bcc Fe (Im-3m), Ge substituting for Fe, 1 in 32 by MACE-MPA-0 (machine-learned potential) → substitution energy -0.5 eV
CdCu<sub>2</sub>Se<sub>2</sub>SnTe<sub>2</sub> (Fmm2), As<sub>Te</sub>, 1 out of 8 by DFT-PBEsol → substitution energy 0.6 eV